Calculated properties

NiSi (nickel monosilicide) in Pnma, No. 62, interstitial H (H_i) diffusion | r2SCAN (remark: not checked against measurements) | activation energy for migration along [010] neglecting zero-point energy: 0.28 eV | [010] migration barrier ΔE_mig including zero-point vibrational energy (ZPVE): 0.29 eV
IrSi (iridium monosilicide) in Pnma, No. 62, interstitial H (H_i) diffusion | RPBE on rescaled r²SCAN geometries (remark: not checked against measurements) | activation energy for migration along [010] neglecting zero-point energy: 0.39 eV | migration energy E_m along [010] including r2SCAN ZPE: 0.41 eV